Calculations on a Cl atom (bonded to Mo) of intact adsorbed MoO2Cl2 on bixbyite In2O3 exposing an adsorbate-free (111) plane (coverage 0.56 per nm²) with HSE06 ΔSCF on r2SCAN+rVV10 geometries (remark: its lab check passed, but had no case like this; at best metastable, as a reacted form is lower; less sure, as electrons probably drifted into a level that the hole pulls down) yield a core-level Cl 2p3/2 binding energy (from the vacuum level of the adsorbate-free surface, calibrated to one measured line) of 204.35 eV. With CCSD(T)//ωB97X-D3(BJ), we obtain for the gas-phase dissociative electron attachment e⁻ + TeMe(OtBu) → TeMe⁻ + OtBu (remark: not checked against measurements) a thermochemical threshold energy at 0 K of 0.63 eV. With optB88-vdW on rev-vdW-DF2 geometries, we obtain for an ordered monolayer of the carboxylic acid C9H18O2 (R-COOH → RCOO* + ½ H2, R = octyl) on bare Ni(111) (3.85 molecules per nm², 1 per cell) (remark: not checked against measurements; noisy by about 0.05 eV) a work function of the uncoated surface of 5.39 eV. Calculations on Cl atom adsorbed on Ru–Si-terminated CsCl-structured RuSi(110) bearing 14.4 F/nm² (0.97 nm² cell) with RPBE//rev-vdW-DF2 (remark: the same calculation in rev-vdW-DF2 missed its lab check on clean surfaces; the surface itself rearranges; the layer rearranges into a lower form than its reference; an adsorbed state may be short-lived; the layer has a lower arrangement that the search missed; the search may have missed a lower arrangement of the layer; may include a further rebuilding of the surface; the layer is metastable) yield an adsorption energy (negative if bound) of -1.14 eV. Calculations on intact adsorbed ethylenediamine on α-cristobalite SiO2(101) with 4.9 single silanols per nm² (coverage 0.61 per nm²) with r2SCAN on r2SCAN+rVV10 geometries yield a shift of the vacuum level by the adsorbate (relative to the adsorbate-free surface) of -0.83 eV. Calculations on Ta on C's site in 4H-SiC [P63mc] (4H polytype, quasi-cubic (k) C site, charge +3, Ta relaxed off the site, like an interstitial beside a vacancy) with r2SCAN + T-matrix (remark: not checked against measurements; the defect's scattering is probably a little low; a charged defect's resonance can depend on the cell's size) yield a lowest resonant phonon-scattering frequency (sharp or broad, from the scattering phase shifts) of 3.4 THz. With harmonic transition-state theory on optB88-vdW//rev-vdW-DF2, we obtain for the reaction Sc(acac)3* → Sc(acac)2* + acac* on Al/Sc-terminated Al3Sc(111) precovered with 10.3 Sc per nm² (2.03 nm² cell, acac: acetylacetonate) (remark: the same calculation in rev-vdW-DF2 missed its lab check on clean surfaces' barriers; the saddle has no imaginary mode on a rigid slab; may be too fast, as any rise to the separated fragments isn't counted) a log10 of the reaction probability per collision from the gas (300 °C) of 0.0. With PBEsol, we obtain for a single Ir adatom at a B step (with a triangular microfacet) of Au(111) (remark: the same calculation in r2SCAN+rVV10 missed its lab check on metal adatoms; the adatom is metastable, as it's lower once it enters or rearranges the surface; functionals disagree on its spin) an adsorption energy at the step's foot, from the free atom (negative if bound) of -5.466 eV. Calculations on a Ge dangling bond (backed by two O and one Ge) with P in place of the Ge near the interface of GeO2 on Ge(001) (model 2) (1.2 Å into the amorphous GeO2 from interface 1) with r2SCAN (remark: one site in one model; one charge is only metastable; the defect moves or rebonds away from this site; its depth differs with its charge; the same calculation in HSE06 missed its lab check) yield a transition level above valence band of Ge (+2/0) of -0.09 eV and a transition level above valence band of Ge (+1/0) of -0.29 eV. Calculations on H loss from cyclo[CH(CH2CH3)CH2CH2CH2CH2]* to the surface, giving cyclo[C(CH2CH3)CH2CH2CH2CH2]* + H*, on Ir(100) with rev-vdW-DF2 (remark: this method missed its lab check) yield an activation barrier from the adsorbed reactant of 0.66 eV and an energy of the transition state relative to the gas-phase reactant of -0.26 eV. Calculations on Ga diffusion along the (10-12)[1-210] symmetric tilt grain boundary in hcp Ru with RPBE (remark: the same calculation in r2SCAN missed its lab check) yield a migration barrier of the pair of substitutional Ga and a vacancy on Ru sites (along [1-210]) of 2.05 eV, a migration barrier of the pair of substitutional Ga and a vacancy on Ru sites (along [10-1-1]) of 2.43 eV and a migration barrier of the Ga interstitial or interstitialcy (along [1-210]) of 0.71 eV. With r2SCAN+rVV10, we obtain for zb-AlN:Fe with Fe on 8.33% of cation sites (stress-free, one quasi-random Al44Fe4N48 cell) a mean Bader charge of Al of 2.49 e, a mean Bader charge of Fe of 1.50 e and a mean Bader charge of N of -2.41 e. Calculations on interfacial C at coincident Cu(111)/W(110) (substituting for Cu on the interface plane, one solute atom per 1.11 nm², matched at 10:8 surface cells, rotated by 5.3°, W strained by -0.3% and -2.3%) with r2SCAN (remark: not checked against measurements; an idealized interface, with no sites tried inside the W; the solute relaxes over 1 Å off that site) yield a segregation energy from an interstitial site in bulk Cu (negative if bound) of -1.14 eV. With HSE06 + transition-state theory with r2SCAN prefactors, we obtain for O interstitial defect in amorphous Ga2O3 (mean over sites) (remark: a learned potential made the glass; not checked against measurements; a lower hop is often missed) a log10 of the lowest-barrier hop's rate per second (charge -2, the spare oxide ion moves on, at 100 °C) of 0.1, a log10 of the lowest-barrier hop's rate per second (charge -2, the spare oxide ion moves on, at 250 °C) of 3.8 and a log10 of the lowest-barrier hop's rate per second (charge -2, the spare oxide ion moves on, at 400 °C) of 5.9. Calculations on the 11 O atoms (those within 4 Å of the defect) at an O vacancy holding one H (charge -1; as H on metal; the missing O was bonded to 3 In; nearest metals In at 1.9 Å, In at 2.2 Å, In at 2.2 Å, Zn at 3.5 Å and Zn at 3.5 Å) in amorphous mixed oxide of indium, gallium and zinc in the atomic proportions 3:1:2 with r2SCAN (remark: not checked against measurements; a learned potential made the glass; it may ionize in a larger cell; metals trap two of the electrons, and in HSE06 such forms are almost never as stable as charge +1; includes a lasting rearrangement of the glass; without the cell's charged background, about 0.2 eV higher per unit of positive charge) yield a mean initial-state O 1s binding-energy shift (relative to the same atoms without the defect) of 0.02 eV. With r2SCAN on HSE06 geometries, we obtain for Cr_Ga in gallium arsenide (charge -1, spin 2, about Cs symmetry, nucleus: Ga with 4 As at 2.41 to 2.46 Å, 4.07 Å from the atom with the most spin, mean of 2 alike) a net spin on the atom (in its Voronoi cell) of 0.018 electrons. Calculations on an Al atom (bonded to 3 C, and to N of the surface) of intact adsorbed AlMe3 on amorphous Si3N4 slab with 4.3 F/nm² and 4.3 NH/nm² on its surface (coverage 0.86 per nm²) with PBEsol ΔSCF on r2SCAN+rVV10 geometries (remark: not checked against measurements; one small patch, and a learned potential made the glass; the surface is metastable, as it has a lower form) yield a core-level Al 2p3/2 binding-energy shift (relative to Al bonded to 3 C in gaseous AlMe3) of -2.64 eV. Calculations on an O atom (bonded to 1 Ga and 3 Zn; 3.99 Å from the defect) at interstitial H (charge -1; as a hydroxyl; nearest metals Ga at 2.3 Å, Ga at 2.4 Å, Ga at 2.6 Å, Ga at 2.7 Å and Zn at 3.1 Å) in amorphous Ga-Zn oxide (Ga:Zn = 5:1) with r2SCAN (remark: such values missed their lab check; a learned potential made the glass; metals trap two of the electrons) yield a quadrupole coupling C_Q of ¹⁷O of 2.41 MHz and a field-gradient asymmetry η of 0.71. Calculations on cubic BN (F-43m) doped with Sn on 6.25% of the B sites (5.3×10²¹ cm⁻³) (periodic array of neutral dopants, at the undoped r2SCAN lattice, site symmetry -43m) with r2SCAN (remark: not checked against measurements) yield a mean nearest-neighbor distance of Sn of 1.887 Å, a displacement of Sn from the lattice site of 0.00 Å and a mean nearest-neighbor distance of the replaced atom in the undoped host of 1.563 Å. Calculations on the gas-phase oxidative addition Mo(EtCp)2 + CH4 → MoH(EtCp)2(CH3) with PBE0-D3(BJ)//ωB97X-D3(BJ) (remark: the same calculation in ωB97M-V missed its lab check on transition metals' reaction enthalpies) yield a reaction enthalpy at 298 K of -13.0 kJ/mol. With PBEsol on rescaled r2SCAN geometries, we obtain for an unsupported (001) film with a thickness of 0.89 nm, made of Al1 Cu3 [No. 59] (with the a axis shorter than b, 8 atomic layers, both faces Al/Cu-terminated and cut 0.77 Å above the next Cu layer) (remark: not checked against measurements) an excess energy over the bulk crystal (0 K) of 0.256 eV/atom and an excess energy per nominal surface area (0 K) of 1.53 J/m². Calculations on a surface Si atom (bonded to 4 Ni and Si, and to S of the adsorbate; level with the adsorbate-free surface's top heavy atom) beside reacted BuSH (split into C4H9S (on Si) and H (on Si)) on clean NiSi(010) surface (indexed in Pnma with b as the shortest axis) (coverage 0.89 per nm²) with r2SCAN on r2SCAN+rVV10 geometries (remark: the thin slab distorts; the surface is metastable, as it has a lower form; other products may be lower) yield a Bader charge of Si (ground state) of 0.72 e and a Bader charge of Si (with the core hole, counting its charge) of -0.16 e. With r2SCAN, we obtain for zirconium disilicide [No. 63] (C49 structure, axes c < a < b, in tension along [010], other stresses relaxed) a volume change (at 1% tensile strain) of 0.6 %, a volume change (at 2.5% tensile strain) of 1.5 %, a volume change (at 5% tensile strain) of 3.0 %, a volume change (at 7.5% tensile strain) of 4.4 %, a volume change (at 10% tensile strain) of 5.8 % and a volume change (at 12.5% tensile strain) of 7.3 %. Calculations on Hf0.5Zr0.5O2 with the monoclinic P21/c structure, Ho acceptors on 12.5% of the cation sublattice, O-site vacancies (3.12%) providing charge compensation (stress-free, one quasi-random Hf14Zr14Ho4O62 cell) with HSE06 on r2SCAN+rVV10 geometries (remark: not checked against measurements; 4f levels left out) yield a calculated band gap (counting any defect levels) of 5.16 eV. With r2SCAN ΔSCF on r2SCAN+rVV10 geometries, we obtain for a C atom (in C12H29N3Ta; bonded to 3 H and C; one of 7 alike) of the adsorbed product of the step O-H* + Ta(NtBu)(NEt2)3 → O-Ta(NtBu)(NEt2)2* + HNEt2 on hydroxylated monoclinic HfO2(-111), with 2.3 terminal OH and 2.3 bridging OH per nm² (coverage 0.76 per nm²) (remark: its lab check passed, but had no case like this; the product may have lower forms) a core-level C 1s binding energy (from the vacuum level of the adsorbate-free surface, calibrated to one measured line) of 289.91 eV. With RPBE ΔSCF on r2SCAN+rVV10 geometries, we obtain for an I atom (bonded to Co and Si of the surface) of reacted HfI4 (split into HfI3 (on Co and Si) and I (on Co and Si)) on uncovered (111) face of CoSi2 with a terminal silicon–cobalt–silicon trilayer (coverage 0.91 per nm²) (remark: not checked against measurements; other products may be lower) a core-level I 3d5/2 binding-energy shift (relative to I bonded to Hf in gaseous HfI4, after adding the adsorbate-free surface's work function) of -1.82 eV. With DD-RSH-CAM, we obtain for Cu on C's site in Si2CN4 [Aea2] (remark: the carriers may be the host's own; a charge may not be stable; this method missed its lab check) a lowest stable charge of -3 e. With PBEsol on r2SCAN geometries, we obtain for an Be atom inserted into amorphous Ta40W35Si25 (relaxed from the largest voids, mean over sites) (remark: not checked against measurements; a learned potential made the glass; the glass settled further at some sites) a solution energy (against bulk Be) of -0.14 eV. Calculations on a Cl atom (bonded to Ga, and to Rh of the surface; one of 2 alike) of intact adsorbed GaCl3 on pristine rhodium (111) substrate (coverage 1.01 per nm²) with r2SCAN on r2SCAN+rVV10 geometries (remark: at best metastable, as a reacted form is lower) yield a Bader charge of Cl (ground state) of -0.50 e, a Bader charge of Cl (with the core hole, counting its charge) of 0.00 e and an adsorbate's gain of Bader electrons with the core hole (which overstates the charge transfer) of 0.63. Calculations on the reaction O-Zr(OtBu)3* + H2O → O-Zr(OH)(OtBu)2* + tBuOH (co-reactant's ligand exchange; following O-H* + Zr(OtBu)4 → O-Zr(OtBu)3* + tBuOH; the grafted Zr is bonded to two O of the surface) on hydroxylated monoclinic ZrO2(-111), with 4.5 bridging OH per nm² (1.33 nm² cell) with transition-state theory on RPBE//r2SCAN+rVV10 (remark: r2SCAN+rVV10 missed its lab check on barriers; a higher saddle may lie on the way; the barrier may be largely the molecule's release from another site) yield a log10 of the rate of crossing the barrier in s⁻¹ (from the gas at 1 Torr, per free site, 200 °C) of -1.5, a log10 of the rate of crossing the barrier in s⁻¹ (from the gas at 1 Torr, per free site, 300 °C) of -1.0, a log10 of the rate of crossing the barrier in s⁻¹ (from the gas at 1 Torr, per free site, 400 °C) of -0.5, a log10 of the rate constant of crossing the barrier in s⁻¹ (from the adsorbed state, 100 °C) of 3.4, a log10 of the rate constant of crossing the barrier in s⁻¹ (from the adsorbed state, 200 °C) of 5.4 and a log10 of the rate constant of crossing the barrier in s⁻¹ (from the adsorbed state, 300 °C) of 6.7. Calculations on a free-standing HfO2 slab (parent phase: polar orthorhombic Pca21, orientation: (100), cation layers: 6) (polar axis c, 1×2 cell, bare, doped with 2 Nd for Hf and 1 O vacancy per 51 Å² cell, dopants in the second cation layer) with PBEsol on r2SCAN+rVV10 geometries (remark: the same calculation in r2SCAN+rVV10 missed its lab check; the doped film is only metastable; the doped film is only metastable with the dopants in the middle; includes a rearrangement of a face with the dopants in the middle) yield a segregation energy from the film's middle (negative if favorable) of -0.231 eV per Nd. Calculations on Ag on Zn's site next to N on O's site in wurtzite ZnO [P63mc] (charge +1, spin 1/2, about Cs symmetry, nucleus: O with 1 N at 1.27 Å and 2 Zn at 2.10 Å, 1.27 Å from the atom with the most spin) with HSE06 (remark: this charge is never the stable one; the ground state is unsure) yield a principal ¹⁷O hyperfine value (smallest in size) of 33.1 MHz, a principal ¹⁷O hyperfine value (middle in size) of -57.4 MHz, a principal ¹⁷O hyperfine value (largest in size) of -92.8 MHz and a core-polarization part of the isotropic ¹⁷O hyperfine coupling of 56.3 MHz.